Simulation summary

With HSE06, we obtain for the Hf–H complex (Hf_{Al}–H_{i}) in aluminum nitride (charge +1, spin 1/2, about Cs symmetry, nucleus: Al with 4 N at 1.88 to 1.90 Å, 3.91 Å from the atom with the most spin, mean of 2 alike) (remark: this charge is never the stable one; the isotropic part lacks core polarization) an isotropic ²⁷Al hyperfine coupling a of 25.2 MHz and an axial ²⁷Al hyperfine coupling b (A∥ = a + 2b) of 3.16 MHz.